First-principles data

Formula  Space group  Method  Result
SrPd8Zn4  I4/mmm  r2SCAN  Re(ε) at 633 nm -4.7; ε″(633 nm) 18
YbAg2  Imma  r2SCAN  elastic stiffness constant C44 17.9 GPa; elastic stiffness constant C55 23.7 GPa; elastic stiffness constant C66 18.6 GPa
orthorhombic SrCu2GeSe4  Pmn21, orthorhombic  HSE06  calculated band gap E_g 1.69 eV
orthorhombic Sr2Cu5Zn5  Pmmm, orthorhombic  r2SCAN  ΔH_f -0.16 eV per atom
tetragonal YTiPd6  P4/mmm, tetragonal  r2SCAN  elastic stiffness constant C11 234 GPa; elastic stiffness constant C12 130 GPa; elastic stiffness constant C13 124 GPa; elastic stiffness constant C33 238 GPa; elastic stiffness constant C44 86.3 GPa; elastic stiffness constant C66 92.2 GPa
orthorhombic MgZn  Pmma, orthorhombic  r2SCAN  unscreened plasma frequency 7.46 eV; root mean square (RMS) electron velocity on the Fermi surface 11.8 ×10⁵ m/s; bulk resistivity × electron mean free path 10.8 ×10⁻¹⁶ Ω m²; smallest principal plasma frequency 6.74 eV; max. plasma freq. 7.98 eV; product of resistivity and electron mean free path along the most favourable axis 9.83 ×10⁻¹⁶ Ω m²
tetragonal Ti2PdIn  P4/mmm, tetragonal  r2SCAN  spectral reflectance R(λ) at 450 nm 48 %; spectral reflectance R(λ) at 550 nm 49 %; spectral reflectance R(λ) at 633 nm 50 %; spectral reflectance R(λ) at 650 nm 51 %
orthorhombic TlIr2F11  Ibam, orthorhombic  r2SCAN  net magnetization 0.29 μB per atom
La3Ni3Si  C2/m  r2SCAN  shortest Ni–Si bond length 2.27 Å; shortest Ni–Ni distance 2.54 Å; shortest La–Ni bond length 2.90 Å
Bi12GaO20  I23  r2SCAN  Fermi-level DOS projected onto Bi 6s orbitals (per eV per Bi atom) 0.16; Fermi-level DOS projected onto Bi 6p orbitals (per eV per Bi atom) 0.062; Fermi-level DOS projected onto Ga 4s orbitals (per eV per Ga atom) 0.00; Fermi-level DOS projected onto Ga 4p orbitals (per eV per Ga atom) 0.021; Fermi-level DOS projected onto O 2p orbitals (per eV per O atom) 0.48
monoclinic WTe2  C2/m, monoclinic  r2SCAN+rVV10  resistivity–mean free path product along the worst axis 776 ×10⁻¹⁶ Ω m²
monoclinic CsAgRuCl6  C2, monoclinic  r2SCAN+rVV10  energy separation to the next valence band of the same spin 0.21 eV
monoclinic Zr4Zn2S  C2/m, monoclinic  r2SCAN  Fermi-level DOS projected onto Zr 4d orbitals (per eV per Zr atom) 1.32; Fermi-level DOS projected onto Zn 3d orbitals (per eV per Zn atom) 0.034; Fermi-level DOS projected onto S 3p orbitals (per eV per S atom) 0.056
Nb4Al  Fmmm  r2SCAN  Re(ε) at 633 nm -5.2; ε″(633 nm) 26
monoclinic Cs3Dy2YS6  C2/m, monoclinic  r2SCAN+rVV10 shifted to the HSE06 gap  refractive index n for 589 nm light polarised normal to (001) 2.23; refractive index at 589 nm for light polarized along a 2.29; refractive index along the b axis at 589 nm 2.29
tetragonal CrPd9Al2  P4/mmm, tetragonal  r2SCAN  net magnetization 0.00 μB per atom